Calculated properties

optB88-vdW//rev-vdW-DF2 predicts that RuO4 on Ru(10-11) (remark: the same calculation in rev-vdW-DF2 missed its lab check on binding energies; some starts fell apart, so it may be short-lived) has a harmonic Gibbs free energy of adsorption at 10 Pa and 200 °C of -4.93 eV, a harmonic Gibbs free energy of adsorption at 10 Pa and 300 °C of -4.67 eV and a harmonic Gibbs free energy of adsorption at 10 Pa and 400 °C of -4.42 eV.
LAK on r²SCAN geometries predicts that an O atom (bonded to 1 In and 2 Ga; 2.37 Å from the defect) at an O vacancy holding two H (charge 0; as two H on metals; the missing O was bonded to 3 Ga; nearest metals Ga at 2.0 Å, Ga at 2.0 Å, Ga at 2.5 Å, Ga at 3.2 Å and Ga at 3.6 Å) in amorphous In-Ga oxide (In:Ga = 1:5) (remark: such values missed their lab check; a learned potential made the glass; the sign means little, as η is near 1) has a C_Q(¹⁷O) of -4.67 MHz.
HSE06 on r²SCAN geometries predicts that an O atom (bonded to 1 In, 1 Ga and 1 Zn; 3.03 Å from the defect) at interstitial H (charge -1; as H on metal; nearest metals In at 1.8 Å, In at 2.3 Å, In at 2.4 Å, Zn at 2.7 Å and In at 3.4 Å) in amorphous In-Ga-Zn-O (In:Ga:Zn = 5:1:3) (remark: such values missed their lab check; a learned potential made the glass; usually not the lowest form at this charge; includes a lasting rearrangement of the glass) has a C_Q(¹⁷O) of 4.83 MHz.
PBEsol ΔSCF on r²SCAN+rVV10 geometries predicts that a Br atom (in Br2HHfO; bonded to Hf, and to Hf of the surface; one of 2 alike) of the adsorbed product of the step O-HfBr3* + H2O → O-HfBr2(OH)* + HBr (earlier: HfBr4 binds at O-H and loses Br as HBr) on surface-hydroxylated m-HfO2(-111) (2.3 OH_t and 2.3 OH_br per nm²) (coverage 0.76 per nm²) (remark: its lab check passed, but had no case like this; the product may have lower forms) has a binding energy E_b of the bromine 3d5/2 level with respect to the vacuum level of the surface without adsorbates (calibrated to one measured line) of 73.94 eV.
ωB97M-V//ωB97X-D3(BJ) gives gaseous Ga(OEt)3 (name: triethoxogallium) (remark: not checked against measurements) a vertical IE of 9.97 eV, an adiabatic IE of 9.10 eV, an EA_adiab of 0.75 eV and an E(neutral) − E(anion) at the anion's equilibrium geometry of 2.06 eV.
B2GP-PLYP-D3(BJ)//ωB97X-D3(BJ) gives the gas-phase dissociative electron attachment e⁻ + SiF3(NHtBu) → SiF2(NHtBu)⁻ + F (remark: not checked against measurements) a thermochemical threshold at 0 K of 5.33 eV.
r²SCAN-D4//ωB97X-D3(BJ) gives gaseous Cu(OMe)2⁺ (triplet, cation of: dimethoxocopper) (remark: the singlet is spin-contaminated, so the true gap is probably about twice this; a ground state's spin is unsure) a ΔE_elec(singlet − triplet) of 0.09 eV.
B2GP-PLYP-D3(BJ)//ωB97X-D3(BJ) gives the gas-phase dissociative ionization e⁻ + GaMe2(NH3) → GaMe(NH3) + CH3⁺ + 2 e⁻ (remark: not checked against measurements) a thermochemical threshold at 0 K of 11.39 eV.
r2SCAN gives diffusion of interstitial boron in HfZrO4 (Pc) (an ordered alloy, path: the lowest for long-range travel along one line, charge -1) (remark: a rival form or path lies close; not checked against measurements) a lowest principal value of the migration dipole tensor, P_saddle − ⟨P_ground⟩ with the ground state averaged over its orientations (positive when it dilates the lattice) of -3.2 eV, a middle principal value of the elastic dipole difference between the transition state and the orientational average of the ground state, positive for expansion of 0.2 eV and a maximum eigenvalue of the elastic dipole difference P_saddle − ⟨P_gs⟩, with ⟨ ⟩ the average over orientations (positive = expansive) of 14.2 eV.
ωB97X-D3(BJ) gives gaseous GeMe⁺ (singlet, cation of: methylgermanium) a Hirshfeld charge q(Ge) of 0.90 e and a charge on the methyl ligand from Hirshfeld population analysis of 0.10 e.
RPBE on r²SCAN geometries predicts that Rh-for-Ru substitution in amorphous Ru37Ta37N26 (mean over sites) (remark: not checked against measurements; a learned potential made the glass; only 2 sites gave a value; sites were chosen for an easy hop of the host's atom) has a vacancy exchange barrier with a neighboring Ru vacancy of 1.23 eV.
HSE06 predicts that H_i near the pseudomorphic Si0.5Ge0.5/Si(001) interface (4.2 Å into the Si0.5Ge0.5 from interface 1, bonded to 2 Si at charge +1, bonded to 1 Si at charge -1) (remark: one site in one model; a metastable level; this method missed its lab check) has an E_t − E_v (+1/0), Si0.5Ge0.5 of 0.46 eV, an energy from the +1/0 defect transition level up to the Si0.5Ge0.5 CBM of 0.28 eV, a thermodynamic transition level ε(+1/0) relative to the Si valence band maximum of 0.97 eV, a trap level depth E_c − E_t for the +1/0 transition, relative to E_c of silicon of 0.15 eV, an E_t − E_v (0/-1), Si0.5Ge0.5 of 0.05 eV and an energy from the 0/-1 defect transition level up to the Si0.5Ge0.5 CBM of 0.69 eV.
r²SCAN+rVV10 predicts that a C atom (bonded to 3 H and C; C-C 1.50 Å) of gaseous N,N'-dimethyl-2,4-pentanediimine (enamine) (Hnacnac) (isolated molecule) has an internuclear distance of the carbon-hydrogen bond of 1.09 Å.
RPBE//rev-vdW-DF2 gives SiHCl3(ads) → SiCl3(ads) + H(ads) on Si-terminated tetragonal WSi2(112) (remark: not checked against measurements) a reaction energy with each species adsorbed separately of -1.26 eV.
ωB97M-V//ωB97X-D3(BJ) predicts that the gas-phase dissociation Ga(OEt)3⁺ → Ga(OEt)2 + OEt⁺ (rearranged) (remark: not checked against measurements) has a 0 K dissociation energy of 0.87 eV.
ωB97M-V/SMD//B3LYP-D4 gives the aq. reaction producing GeF(OH)(SiH3)2 + SiH4 from H2O + GeF(SiH3)3 (undissociated molecules at 1 mol/L in pure water, no explicit solvent) (remark: checked against only a few measurements) a ΔG of reaction (25 °C) of -25.7 kJ mol⁻¹ and an electronic energy difference ΔE_el (products minus reactants) of -9.7 kJ mol⁻¹.